First-principles data

r2SCAN run on Ti5Sn2N3 in R-3m finished: electrons per atom (filled shells, Ti 3d) = 2.7, band centre from the Fermi level (filled shells, Ti 3d) = -2.90 eV, electrons per atom (filled shells, Sn 5s) = 1.4, band centre from the Fermi level (filled shells, Sn 5s) = -8.14 eV, electrons per atom (filled shells, Sn 5p) = 2.9, band centre from the Fermi level (filled shells, Sn 5p) = -4.10 eV
HSE06 run on C₁₃H₁₄N₆O₃ in P1̄ finished: calculated band gap = 4.2 eV